## AgCu19 in P-1, Ni substituting for Cu (site 9 of 10), 1 in 38
DFT-PBEsol results
density of states within about 0.4 eV of the Fermi energy: 0.316 states/eV per atom

## RbAlSbH in R3m, (11-20) surface, 8.7 Å film
DFT (LDA) results
electron affinity (EA): 2.74 eV

## (001)-oriented I4In2Sr surface in #12, 16.4 Å film
r²SCAN+D4 results
E_surf: 0.09 J m⁻²

## Ir2SbY5 in #69, neutral Ir-on-Sb antisite, 32-atom cell
DFT-PBEsol results
density of states within about 0.4 eV of the Fermi energy: 0.855 states/eV per atom

## CGe2Si7 in #160, neutral missing Si atom (site 5 of 7), 30-atom cell, from the pure elements
DFT-HSE06 results
remark: doubtful: it includes the strain energy of another functional's geometry
energy of formation: 1.76 eV

## (10-11)-oriented Hf2Sc2Zr surface in #166, 8.2 Å film
optB88-vdW results
density of states within about 0.2 eV of the Fermi energy: 1.474 states/eV per atom

## dolerophanite (Cu2O5S), Bi substituting for Cu (4-fold site), 25% Bi
HISS results
remark: doubtful
theoretical max. energy gap near E_F: 2.475 eV

## ordered Hf0.5Zr0.5O2 in #141
evGW@r²SCAN results
theoretical max. energy gap near E_F: 5.438 eV
theoretical E_LUMO − E_HOMO: 5.438 eV

## (110)-oriented Ga2LaSc surface in #225, 7.5 Å film
DFT-PBEsol results
theoretical band-gap energy: 0.00 eV

## Mo5Pt2Ti in #115, neutral H interstitial defect, 32-atom cell
DFT-r2SCAN results
density of states within about 0.4 eV of the Fermi energy: 0.924 states/eV per atom

## Fr2Tl3I5 in C2/m
DFT-PBEsol results
bulk modulus: 12 GPa

## (010)-oriented O3SrV surface in #11, 4.0 Å film
DFT-PBEsol results
ionisation energy: 2.68 eV

## CoIn2Sc3 in #123
DFT-HSE06 results
density of states within about 0.4 eV of the Fermi energy: 0.297 states/eV per atom
near-E_F spin polarization: 11.13 %
largest on-site spin moment: 1.793 Bohr magnetons

## Se4SnTl2Zn in #121, Cd substituting for Zn, 1 in 4
DFT (LDA) results
remark: doubtful: it includes the strain energy of another functional's geometry
substitution energy: 0.23 eV

## Br6Pb2Sr in #12
DFT-HSE06 results
harmonic mean of the directional hole effective masses: 1.822 m_e

## In4As3Sb in Pmm2, Sn substituting for As (site 2 of 2), 1 in 12
DFT-HSE06 results
theoretical E_LUMO − E_HOMO: 0.000 eV